First-principles data

| Crystal | Space group | Functional | Average volume per atom [Å³ per atom] |
|---|---|---|---|
| Ga3PNSb | P3m1 | PBEsol | 20 |